1. Cu (copper) (Fm-3m), Cl–vacancy complex, vacancies in thermal equilibrium, Cl2 partial pressure of 1 bar, neglecting compound formation: DFT-r2SCAN (remark: not checked against measurements) log₁₀ ceq (dissolved Cl atoms per host atom, T = 100 °C) -26.0, log₁₀ ceq (dissolved Cl atoms per host atom, T = 400 °C) -15.9, log₁₀ ceq (dissolved Cl atoms per host atom, T = 800 °C) -11.1
2. monoclinic HfO2 (P21/c), F on O's site next to N on O's site, charge -1, spin 1/2, on the O site with 4 Hf at a mean 2.20 Å and the O site with 3 Hf at a mean 2.08 Å, about C1 symmetry, nucleus: O with 4 Hf at 2.12 to 2.29 Å, 2.13 Å from the atom with the most spin: r²SCAN on HSE06 geometries ¹⁷O CQ 0.31 MHz, spin-up minus spin-down electron count in the atom's Voronoi cell 0.084 electrons
3. CF3CF2CH3 → C2F5 + CH3 (gas phase), parent molecule: 1,1,1,2,2-pentafluoropropane: CCSD(T)//ωB97X-D3(BJ) (remark: not checked against measurements) bond dissociation energy D_0 4.26 eV
4. In3AlAs4 (P-43m), Si_Al, atomically ordered alloy, each species in equilibrium with its pure elemental phase: DFT-HSE06 (remark: not checked against measurements) defect formation energy at mid-gap 1.10 eV, favoured charge state with the Fermi energy at the middle of the band gap 1 e, defect formation energy ΔHD,q (q = +1, EF = EV) 0.58 eV
5. Al(CH3)* + H* → Al* + CH4* on Al/Ir-terminated IrAl(110): harmonic transition-state theory on RPBE//rev-vdW-DF2 log10 of the forward reaction rate per site in s⁻¹ at unit coverages and 200 °C -9.7, log10 of the forward reaction rate per site in s⁻¹ at unit coverages and 300 °C -5.9, log10 of the forward reaction rate per site in s⁻¹ at unit coverages and 400 °C -3.3, log10 kb (s⁻¹ per site, unit coverages) at 300 °C 1.8
6. amorphous phase of In-Ga-Zn-O with 5:1:6 cation stoichiometry, In atom (with a share of the trapped electrons; neighbours O at 2.10, 2.11, 2.23 and 2.25 Å; nearest metal In at 2.88 Å; 2.35 Å from the defect) at an O vacancy holding one H (charge -1; as H on metal; the missing O was bonded to 3 In; nearest metals In at 1.9 Å, In at 2.2 Å, In at 2.4 Å, In at 2.5 Å and Ga at 3.6 Å): LAK on r²SCAN geometries (remark: such values missed their lab check, which had only other elements; a learned potential made the glass; it may ionize in a larger cell; metals trap two of the electrons, and in HSE06 such forms are almost never as stable as charge +1; includes a lasting rearrangement of the glass) ¹¹⁵In NQCC (C_Q) 263 MHz, quadrupole asymmetry parameter η 0.48
7. amorphous InGaZnO4 (cooled at 3 K/ps), In atom (bonded to 6 O at 2.07 to 2.51 Å), defect-free, quenched sample 2: LAK on r²SCAN geometries (remark: such values missed their lab check, which had only other elements; a learned potential made the glass) ¹¹⁵In NQCC (C_Q) -273 MHz
8. equilibrium [Ge(HO2)(OH)4]⁻(aq) + H2O ⇌ [Ge(HO2)(OH)5]²⁻(aq) + H⁺(aq), ligand, in any protonation state: peroxide: ωB97M-V/SMD//B3LYP-D4 with 12 explicit outer waters plus a DLPNO-CCSD(T) correction found without them (remark: the same calculation in ωB97M-V/SMD missed its lab check; the method's mean absolute error on like measurements is 1.9 log units) pK_a at 25 °C 12.7
9. B substituting for one Mo atom at a depth of 5.0 Å in Si-terminated tetragonal MoSi2(112), B displaced from the lattice site after relaxation: r²SCAN+rVV10 on rescaled rev-vdW-DF2 geometries (remark: the same calculation in rev-vdW-DF2 missed its lab check on pure metals; metastable, as the impurity lies lower away from the site) ΔE_sub (B from BH3(g) − 3/2 H2(g), Mo to Mo(s)) 4.59 eV
10. amorphous SiO2 with 4.1 OH per nm², band of the umbrella of CH3 bonded to Si (3 modes per cell) at the reacting site after the step O-H* + SiMe3(OEt) → O-SiMe3* + EtOH, 1.5 nm² cell: DFT-PBEsol (remark: not checked against measurements; one small patch, and a learned potential made the glass; the product may have lower forms; rough, from few k-points) integrated IR absorption intensity per cell, summed over both in-plane polarisations 91 km/mol
11. gas-phase dissociative ionization e⁻ + SiCl(OMe) → SiCl + OCH3⁺ (rearranged) + 2 e⁻: ωB97M-V//ωB97X-D3(BJ) (remark: not checked against measurements) 0 K thermochemical threshold energy 12.00 eV
12. C (carbon) (Fd-3m), under uniaxial tension along [221], all other stress components relaxed: DFT-PBEsol (remark: the same calculation in r2SCAN missed its lab check) ideal tensile strength σ_ideal at the first Cauchy stress maximum 93.1 GPa
13. CaF2-type PtGa2, r2SCAN-optimized geometry: PBEsol + Boltzmann transport with a constant mean free path (remark: not checked against measurements) three-axis-averaged transverse orbital Δρ/ρ(0) at Bℓ = 100 T nm (ℓ the mean free path) 0.45 %, three-axis-averaged transverse orbital Δρ/ρ(0) at Bℓ = 1000 T nm (ℓ the mean free path) 16 %, longitudinal orbital MR (three-axis average, field × mean free path = 100 T nm) 0.29 %, longitudinal orbital MR (three-axis average, field × mean free path = 1000 T nm) 9.9 %
14. N2H4 on Ir(111) with 7.8 preadsorbed F atoms per nm², slab area 1.03 × 10⁻¹⁴ cm² per cell: rev-vdW-DF2 minimum bond length from adsorbed-species nitrogen to surface iridium 2.10 Å, max. N-H bond length (adsorbate) 1.04 Å, intramolecular N–N bond length of the adsorbed species 1.48 Å
15. CaAl2Ge2 (P-3m1), r2SCAN-optimized geometry: PBEsol + Boltzmann transport with a constant relaxation time (remark: the same calculation in r2SCAN missed its lab check on Hall coefficients for a constant mean free path; the mean Hall coefficient's sign depends on the scattering that is assumed; so anisotropic that a polycrystal's value can lie far from the mean) ordinary RH at 295 K (H ∥ a, low-field limit, negative if electron-like) 6.98 ×10⁻¹⁰ m³/C, ordinary Hall resistivity per unit field ρH/B at 295 K for weak B along c (negative for electron-like conduction) -8.98 ×10⁻¹⁰ m³/C, directionally averaged low-field Hall coefficient R0 at T = 295 K 1.66 ×10⁻¹⁰ m³/C
16. Mo(110) (clean surface), inhibitor layer of bis(dimethylamino)dimethylsilane (bound by SiMe2(NMe2)2 → SiC6H17N2* + ½ H2), 1.54 nm² of surface per supercell: optB88-vdW//r²SCAN+rVV10 (remark: r2SCAN+rVV10 missed its lab check on layers' densities and losses; the full layer is bonded otherwise than a lone molecule) saturated surface coverage, with filling stopped when sites run out or the energy gain per further molecule is more than 1.5 eV below that of the first 2.0 molecules per nm²
17. amorphous phase of In-Ga-Zn-O with 4:1:1 cation stoichiometry, O atom (of a hydroxyl; neighbours In at 2.13 Å (which has 5 O), In at 2.25 Å (6 O), In at 2.53 Å (6 O); H at 0.978 Å; 0.98 Å from the defect) at interstitial H (charge +1; as a hydroxyl; nearest metals In at 2.4 Å, In at 2.6 Å, In at 2.7 Å, Zn at 2.7 Å and In at 3.1 Å), 1 eV line broadening, absolute energy scale set by the measured peak of ZnO: LAK with a full core hole on r²SCAN geometries (remark: not checked against measurements; a learned potential made the glass) cross section at the 1st of 2 maxima in the O K-edge NEXAFS spectrum 1.25 Mb, O K-edge XANES peak height (absolute cross section, 2nd of 2 peaks) 0.98 Mb
18. SiMe2Cl2 adsorbed on a free monolayer of MoS2, coverage 0.72 × 10¹⁴ cm⁻², molecular state: r²SCAN+rVV10 Bader charge on the adsorbate (net, positive for electron loss) 0.00 e, adsorption-induced vacuum level shift -0.44 eV
19. post-reactive complex for RuF5 + AlCl3 → RuClF4 + AlCl2F (ligand exchange, gas phase), S = 3/2: ωB97X-D3(BJ) (remark: spin-contaminated) total spin population on the atoms of the first reactant 2.69
20. β-silicon nitride (P63/m), Va_Si, most stable geometry for each charge state: DFT-HSE06 (remark: not checked against measurements) (-1/-2) thermodynamic transition level above the valence band edge 1.67 eV, pressure dependence of the (-1/-2) level above EV, d(ET − EV)/dP 1 meV/GPa, d(EC − ET)/dp, -1/-2 level 13 meV/GPa
21. bare α-Al2O3(0001), Al atom (bonded to 3 C, and to O and Al of the surface) of intact adsorbed AlEt3, coverage 0.73 per nm²: PBEsol ΔSCF on r²SCAN+rVV10 geometries (remark: its lab check passed, but had no case like this; its calibration, in a metal, may not carry over; at best metastable, as a reacted form is lower) Al 2p3/2 binding energy (referenced to the vacuum level of the adsorbate-free surface, calibrated to one measured line) 78.24 eV
22. GaN (gallium nitride) (P63mc), substitutional Al on the Ga site at a pure-edge threading dislocation (b = a), Burgers vector 1/3⟨11-20⟩, line along [0001], glide plane (1-100), core structure: 5/7 ring, one defect per 10.4 Å of line: DFT-r2SCAN nearest-neighbor distance of Al in bulk, q = 0 1.89 Å, Lowdin charge of Al, bulk defect in charge state 0 1.11 e, ΔV_rel (bulk, q = 0) -2.0 Å3
23. W((CH3)3CN)2 adsorbed on W(110): RPBE//rev-vdW-DF2 (remark: the same calculation in rev-vdW-DF2 missed its lab check) formation energy relative to W(s), CH4(g), NH3(g) and H2(g) 6.50 eV
24. rutile SnO2 (P42/mnm), P on Sn's site, charge +1, no free-carrier scattering, averaged over directions: r²SCAN + T-matrix and Boltzmann transport (remark: this method missed its lab check on dopants that give free carriers; the defect's scattering is probably a little low) lattice thermal conductivity at 300 K for a defect concentration of 1 × 10¹⁷ cm⁻³ 47.1 W/mK, phonon thermal conductivity at 300 K and a defect density of 1 × 10¹⁸ cm⁻³ 47.0 W/mK, κL at 300 K with 1 × 10¹⁹ defects/cm³ 45.4 W/mK, lattice thermal conductivity at 300 K for a defect concentration of 1 × 10²⁰ cm⁻³ 36.0 W/mK, κph (T = 300 K, n_def = 1 × 10²¹ cm⁻³) 17.9 W/mK